DFT results

Compound & Symmetry & Case & Method & Result \\
\hline
Hf$_{2}$RuGe$_{2}$ & P4/mbm, No. 127 & - & r2SCAN & density of states within about 0.2 eV of the Fermi level 0.289 states/eV per atom; shear modulus (Hill average) 80.77 GPa; Young's modulus (Hill average) 210.1 GPa; elastic constant C11 254.2 GPa; elastic constant C12 186.2 GPa; elastic constant C13 114.0 GPa \\
Hf$_{5}$Zn$_{2}$Al & I4/mmm, No. 139 & - & BEEF-vdW & density of states within about 0.2 eV of the Fermi level 0.883 states/eV per atom \\
Pd$_{4}$CdAg$_{2}$ & Immm, No. 71 & - & PBEsol & density of states within about 0.2 eV of the Fermi level 0.615 states/eV per atom \\
V$_{2}$IrNi$_{2}$Si$_{4}$ & P3m1, No. 156 & +2% uniaxial strain along [0001], other dimensions held & vdW-DF-C09 & density of states within about 0.2 eV of the Fermi level 0.563 states/eV per atom; spin polarisation near the Fermi level 42.02 %; largest spin moment on one atom 0.650 μB \\
MnPt$_{7}$Si$_{2}$ & I4/mmm, No. 139 & - & WC & density of states within about 0.2 eV of the Fermi level 0.432 states/eV per atom; spin polarisation near the Fermi level 7.76 %; largest spin moment on one atom 3.925 μB \\
NbNi$_{2}$ & Fd$\bar{3}$m, No. 227 & - & WC & density of states within about 0.2 eV of the Fermi level 1.700 states/eV per atom \\
Hg2SnSiAs4 & I-42m & - & HSE06 & density of states within about 0.2 eV of the Fermi level 0.021 states/eV per atom \\
Ta$_{2}$SnS$_{2}$Se$_{4}$ & P3m1, No. 156 & - & HSEsol & density of states within about 0.2 eV of the Fermi level 0.377 states/eV per atom \\